Calculated properties

Q: What does TM give for ordered Ti0.5Hf0.5N (space group R-3m)?
A: The volume is 10.6 Å³ per atom.

Q: What does HSE06 give for Cs2NaInBr6 (space group Fm-3m)?
A: The volume is 35.6 Å³ per atom.

Q: What does PET-OMat-S (machine-learned potential) give for ReW3O12 (space group Im-3m)?
A: The volume is 14.2 Å³ per atom.

Q: What does r2SCAN+D3(BJ) give for C4H8N2O2Se (space group P-1)?
A: The volume is 9.6 Å³ per atom.

Q: What does EAM (force field) give for FeCo5Pd (space group R3m)?
A: The volume is 11.9 Å³ per atom.

Task: estimate the r2SCAN+D3(BJ) result for In3Te4 (space group R-3m).
Answer: volume 31.0 Å³ per atom

Q: What does MACE-MPA-0 (machine-learned potential) give for CsBi2 (space group Fd-3m)?
A: The volume is 39.2 Å³ per atom.

Task: estimate the rev-vdW-DF2 result for ordered SbGaSe1.5Te1.5 (space group P2/m).
Answer: volume 27.5 Å³ per atom

Task: estimate the PBEsol result for MnPtAg2 (space group P4/mmm) (at 2.5 GPa).
Answer: volume 15.3 Å³ per atom

Task: estimate the r2SCAN+D3(BJ) result for Hf2ZrTaS8 (space group P3m1) (at 8 GPa).
Answer: volume 18.8 Å³ per atom

Q: What does MACE-MPA-0 (machine-learned potential) give for ordered CdSe0.75Te0.25 (space group Cm) (-1.2% biaxial strain in the (100) plane)?
A: The volume is 31.4 Å³ per atom.

Task: estimate the MACE-MPA-0 (machine-learned potential) result for La4NbZrO10 (space group Amm2).
Answer: volume 17.7 Å³ per atom